Calculated properties

Task: estimate the r²SCAN result for ScHf3C4 in R-3m.
Answer: net magnetization 0.00 μB/atom

Q: What does r²SCAN give for Ni2Te in P63/mmc?
A: The net magnetization is 0.00 μB/atom.

Q: What does HSE give for beryllium selenide (BeSe) in P63mc?
A: The net magnetization is 0.00 μB/atom.

Task: estimate the r2SCAN+rVV10 result for Tl4WO5 in I4.
Answer: net magnetization 0.00 μB/atom

Task: estimate the r²SCAN result for MgAl4 in I4/mmm.
Answer: net magnetization 0.00 μB/atom

Q: What does r²SCAN give for protoenstatite (magnesium metasilicate)?
A: The net magnetization is 0.00 μB/atom.

Task: estimate the r²SCAN result for MgHgO2 in R-3m.
Answer: net magnetization 0.00 μB/atom

Q: What does r²SCAN give for HgSi2O5 in P4/ncc?
A: The net magnetization is 0.00 μB/atom.